Calculations on Hf2Pd3Ag (P4mm, #99) (+1% uniaxial deformation along [001], cell otherwise fixed) with r2SCAN yield a softest optical mode frequency at q = 0 (negative if unstable) of 75.88 cm⁻¹.

With r2SCAN, we obtain for NbRh2Hg (I4/mmm) (-2% biaxial strain in the (001) plane) a softest optical mode frequency at q = 0 (negative if unstable) of 95.61 cm⁻¹.

Calculations on La2ZrTiGe2 (Immm, #71) with PET-OMat-S (machine-learned potential) yield a softest optical mode frequency at q = 0 (negative if unstable) of 69.86 cm⁻¹.

With PBEsol, we obtain for Ga2STe2 (Imm2, #44) a softest optical mode frequency at q = 0 (negative if unstable) of 60.85 cm⁻¹, an average high-frequency dielectric constant of 9.455 and a long-wavelength refractive index n∞ averaged over polarisation directions of 3.075.

Calculations on LaIr2Ga2 (I4/mmm, #139) with PBEsol yield a softest optical mode frequency at q = 0 (negative if unstable) of 93.09 cm⁻¹, a basal-plane ρe-ph at 300 K of 31.85 μΩ cm, a phonon-induced electrical resistivity in the c direction at 300 K of 10.85 μΩ cm, an electron-phonon interaction constant lambda of 0.347 and an electronic mean free path ℓ at 300 K of 7.507 nm.

With r2SCAN, we obtain for Mo2IrSi3 (P4/mmm, #123) a softest optical mode frequency at q = 0 (negative if unstable) of 45.76 cm⁻¹.

Calculations on MgCu2GeTe4 (I-42m) with optPBE-vdW yield a softest optical mode frequency at q = 0 (negative if unstable) of 44.71 cm⁻¹.

With PET-OMAD-S (machine-learned potential), we obtain for cubic ReO3 (P = 3 GPa) a softest optical mode frequency at q = 0 (negative if unstable) of 355.4 cm⁻¹.

Calculations on Pt3Al (Pm-3m) (-1.6% biaxial strain in the (110) plane) with PBEsol yield a softest optical mode frequency at q = 0 (negative if unstable) of 96.79 cm⁻¹.

With r2SCAN, we obtain for Hg2Zn3S2Te3 (R3m, #160) (+1% biaxial strain parallel to (10-10)) a softest optical mode frequency at q = 0 (negative if unstable) of 19.15 cm⁻¹.

Calculations on NbRu3 (Pm-3m) (on the lattice of NbNi3) with r2SCAN yield a softest optical mode frequency at q = 0 (negative if unstable) of 216.4 cm⁻¹.

With MACE-MPA-0+D3(BJ) (machine-learned potential), we obtain for HfS (I41md) (-3% biaxial strain in the (001) plane, other dimensions held) a softest optical mode frequency at q = 0 (negative if unstable) of 111.3 cm⁻¹.

With Hartree-Fock, we obtain for Mg4ZnCdSe6 (C2/m, #12) a softest optical mode frequency at q = 0 (negative if unstable) of -65.01 cm⁻¹.

With PBEsol, we obtain for TaVGa2 (Amm2) a softest optical mode frequency at q = 0 (negative if unstable) of 67.72 cm⁻¹.

With PET-MAD-S 1.6 (machine-learned potential), we obtain for Nb4Co3Ir (I4/mmm, #139) (-3% uniaxial deformation along [110]) a softest optical mode frequency at q = 0 (negative if unstable) of 54.45 cm⁻¹.

Calculations on Na2CdSe2 (P3m1) with PBEsol yield a softest optical mode frequency at q = 0 (negative if unstable) of 69.12 cm⁻¹, a mean κ_lat (T = 300 K) of 1.281 W/mK, a basal-plane (⊥ c) lattice thermal conductivity at T = 300 K of 1.486 W/mK, a c-axis component of the lattice thermal conductivity tensor at 300 K of 0.871 W/mK and an average κL at 300 K (isotopically pure) of 1.288 W/mK.